DFT results

* SiHMe3 adsorbed on hydroxylated monoclinic HfO2(-111), with 2.3 terminal OH and 2.3 bridging OH per nm², non-dissociative adsorption, θ = 0.76 nm⁻²: r²SCAN+rVV10 adsorbate charge state from Bader charge analysis (net charge, electron gain negative) 0.05 e, shift in the local vacuum level above the surface upon adsorption -0.45 eV
* bare Ru(0001), reaction HfCp2Cl2 → Hf(C5H5)2Cl* + Cl* (HfCp2Cl2 = dichlorobis(cyclopentadienyl)hafnium) at a full inhibitor layer of (dimethylamino)trimethylsilane (bound by SiMe3(NMe2) → SiC5H14N* + ½ H2; 1.9 per nm²), 1.57 nm² cell, gas at 10 Pa: transition-state theory on r²SCAN+rVV10 (remark: not checked against measurements; a product has no bond to the surface, and might desorb; an unconfirmed saddle; other bonds change too; the inhibitors move aside, over an unknown barrier; the product can fall back, so it assumes a further step that takes 1 s; with estimated vibrations) log10 of the net turnover frequency in s⁻¹ at 150 °C, neglecting competing reactions -10.7, log10 of the net turnover frequency in s⁻¹ at 250 °C, neglecting competing reactions -11.4, log10 of the net turnover frequency in s⁻¹ at 350 °C, neglecting competing reactions -11.9
* α-cristobalite SiO2(101) with 4.9 Si-H per nm², recoil ejection of SiH from the surface, SiH launched as a whole along the outward normal, its Si having 3 bonds to surface O and lying 1.35 Å below the outermost atom, 1.63 nm² surface cell, T = 0 K: r2SCAN (remark: not checked against measurements) rigid separation energy of neutral SiH from the surface (no atoms relaxed) 16.31 eV
* InGaZnO4 in the amorphous state, O atom (bonded to 1 Ga and 2 Zn; 3.22 Å from the defect) at an O vacancy (charge +2; the missing O was bonded to 2 In and 1 Zn; nearest metals Zn at 2.0 Å, In at 2.1 Å, In at 2.3 Å, Zn at 2.7 Å and Zn at 3.1 Å): r2SCAN (remark: such values missed their lab check; a learned potential made the glass) ¹⁷O quadrupole coupling C_Q (eQV_zz/h) 4.99 MHz, quadrupolar asymmetry parameter ηQ 0.54
* Si, Ge at an interstitial site, M_tot = 0 μ_B at q = 0, M_tot = 1 μ_B at q = -1: DD-r²SCAN (remark: such values missed their lab check) relaxation energy in charge state 0, from the equilibrium geometry of charge state -1 0.06 eV, Huang–Rhys factor S for relaxation in charge state 0 from the geometry of charge state -1 3.2, effective phonon frequency ħΩ for charge state 0 in the 0/-1 configuration coordinate diagram 19 meV, relaxation energy in charge state -1, from the equilibrium geometry of charge state 0 0.06 eV, Huang–Rhys factor S for relaxation in charge state -1 from the geometry of charge state 0 3.0, effective phonon frequency ħΩ for charge state -1 in the 0/-1 configuration coordinate diagram 19 meV
* MoO2Br2 bound to the silicon-terminated (10-11) face of hexagonal-phase MoSi2: RPBE//rev-vdW-DF2 (remark: the same calculation in rev-vdW-DF2 missed its lab check) Ead (negative = bound) -1.60 eV, formation energy referenced to solid Mo and gas-phase HBr, H2O and H2 -2.48 eV